Calculations on TiNb2Mo6(010) surface (P-1, #2) (film thickness 13.3 Å) with HSE06 yield a workfunction of 4.53 eV. With PBEsol, we obtain for Ti7Co6 (R-3m) an elastic stiffness constant C33 of 274.5 GPa, an elastic stiffness constant C44 of 39.50 GPa, a ν_VRH of 0.336, a v_L (polycrystal) of 6.351 km/s, a transverse sound velocity v_t of the polycrystalline aggregate of 3.155 km/s and a Debye temperature from elastic constants of 449.4 K. With r2SCAN, we obtain for V3SiGe5 (C2, #5) an average DOS within approximately ±0.4 eV of the Fermi level of 0.481 states/eV per atom and a mixing energy relative to VSi2 and VGe2 in the P6222 structure of 16.79 meV per atom. Calculations on Fe2RhAu (I4/mmm, #139) with PBEsol+DMFT yield a largest paramagnetic-state d-shell local moment at long times of 2.555 Bohr magnetons and a largest equal-time local magnetic moment of any d shell of 2.784 Bohr magnetons.